{"formula": "BiGaSnTe", "sg": "R3m", "case": "nanosheet, number of layers: 2", "xc": "r2SCAN+D3(BJ)", "cleavage energy [J/m2]": 0.30}
{"formula": "AgGa3Al", "sg": "P6_3mc", "case": "(10-10) surface, slab thickness = 10.2 Å", "xc": "WC", "work function Φ [eV]": 4.07}
{"formula": "Pd2Zn5", "sg": "P4/mbm", "xc": "DFT (PBEsol)", "calculated energy gap [eV]": 0.00}
{"formula": "AuCu3", "sg": "P63/mmc", "case": "neutral Cu vacancy, 24-atom cell", "xc": "PBEsol+D3(BJ)", "near-Fermi-level density of states (DOS, window half-width ≈ 0.4 eV) [states/eV per atom]": 0.315}